DFT results

rutile-type CaCl2, substitutional sodium on the calcium site (NaCa), 1/8 substitution by SevenNet-0 (machine-learned potential) -> ΔE_sub 3.01 eV
hexagonal osmium boride (Os2B3) (space group P63/mmc, no. 194), substitutional silver on the osmium site (AgOs), 1/16 substitution by HSE06 (remark: doubtful) -> ΔE_sub 4.41 eV
tetragonal YC2 (space group I4/mmm, no. 139), substitutional tungsten on the yttrium site (WY), 1/16 substitution by WC (remark: doubtful: it includes the strain energy of another functional's geometry) -> ΔE_sub 4.16 eV
Mg2Cd3STe4 (space group Cm), Au substituting for Mg, 1 in 6 by PET-OMat-S (machine-learned potential) -> ΔE_sub 2.29 eV
rhombohedral yttrium scandium aluminum oxide (Y2ScAlO6) (space group R-3, no. 148), substitutional calcium on the scandium site (CaSc), 1/4 substitution by r2SCAN -> ΔE_sub 5.13 eV
triclinic Fe-Pt-Ni compound Fe5Pt4Ni4 (space group P-1, no. 2), substitutional gallium on the iron site (GaFe) (next to 4 Fe, 3 Ni and 5 Pt), 1/10 substitution by PBEsol -> ΔE_sub -0.86 eV
Ti2Ni-type Hf2Rh, substitutional scandium on the hafnium site (ScHf) (6-fold site), 1/16 substitution by HSE06 -> ΔE_sub 0.06 eV
monoclinic LaB3O6 (space group C2/c, no. 15), substitutional indium on the boron site (InB) (3-fold site), 1/12 substitution by PBEsol (remark: doubtful: the cell isn't fully relaxed) -> ΔE_sub 4.26 eV